Computed values

Q: What does r2SCAN meta-GGA give for Ca2CuIrO6 (space group C2/m)?
A: The elastic modulus c46 is -3.8 GPa.